At the HSE06 on r2SCAN geometries level, a Zn atom (bonded to 3 O; 3.05 Å from the defect) at an O vacancy holding two H (charge +2; as one H on metal and a hydroxyl; the missing O was bonded to 1 In, 1 Ga and 2 Zn; nearest metals Ga at 1.8 Å, Zn at 2.1 Å, In at 2.3 Å, Zn at 2.5 Å and Zn at 3.3 Å) in amorphous InGaZnO4 cooled from the melt at 270 K/ps (remark: such values missed their lab check; a learned potential made the glass) shows a quadrupole coupling C_Q of ⁶⁷Zn of 48.3 MHz.